Compound & Space group & Case & Functional & Remark & Workfunction [eV] & measured \\
\hline
Ba-Mg-La compound Ba4Mg5La & P4/mmm, No. 123 & (110) facet, t_film = 5.9 Å & r²SCAN+SOC & - & 2.61 & - \\
Mo-Pd compound MoPd5 & - & (10-10)-oriented slab, t_film ≈ 8 Å, surface ∥ parent {11-20}_hex, Pt replacing the outermost Pd & PBEsol & - & 5.38 & - \\
Nb-Ni compound NbNi2 & Cmcm, No. 63 & (100) facet, t_film = 7.8 Å & HSEsol & - & 5.47 & - \\
manganese iron germanide (MnFe2Ge) & F-43m, No. 216 & (110) facet, t_film = 4.0 Å & HSE06 & doubtful & 4.31 & - \\
Ca-Y-Pt compound CaYPt2 & Amm2, No. 38 & (010) facet, t_film = 9.6 Å & HSE06 & - & 3.44 & - \\
Ti-Nb-Al compound Ti2NbAl9 & Immm, No. 71 & (001) facet, t_film = 17.2 Å & PBEsol & - & 4.45 & - \\
Y-Ru-Co compound Y2RuCo & - & (110)-oriented slab, thickness of about 7 Å, with substitution of the outermost Co by Fe & PBEsol & - & 3.77 & - \\
Mg-Hf-Pt compound Mg2HfPt3 & P-3m1, No. 164 & (10-10) facet, t_film = 3.9 Å & PBEsol & doubtful & 3.69 & - \\
Ca-Mg-Ni-In compound CaMgNi2In4 & Amm2, No. 38 & (010) facet, t_film = 10.5 Å & PBEsol & - & 3.96 & - \\
yttrium iron germanide (YFe2Ge2) & I4/mmm, No. 139 & (100) facet, t_film = 3.9 Å & optB88-vdW & - & 4.18 & - \\
tantalum tungsten molybdenum phosphide (TaW2MoP4) & P-6m2, No. 187 & (11-20) facet, t_film = 6.5 Å & optB88-vdW & - & 4.78 & - \\
Ti (titanium) & R-3m, No. 166 & (11-20) facet, t_film = 7.2 Å & PBEsol & - & 3.36 & Ti (P63/mmc): work function = 4.1 eV (approximate value, photoelectric threshold) \\
Zr-Au-Al compound ZrAu2Al2 & P4/nmm, No. 129 & (100) facet, t_film = 4.1 Å & PBEsol & - & 4.30 & - \\
yttrium iridium phosphide (YIr2P2) & - & (100)-oriented slab, thickness ≈ 8 Å, indices referred to the ordered cell, Pt substituted for the outermost Ir & LDA & - & 4.61 & - \\
vanadium platinum silicide (V2PtSi2) & P4/mbm, No. 127 & (100) facet, t_film = 12.4 Å & r2SCAN & doubtful & 4.08 & - \\
Sc2Zr3Zn2 & R3m & (11-20) surface, 7.2 Å film & r²SCAN+SOC & - & 3.85 & - \\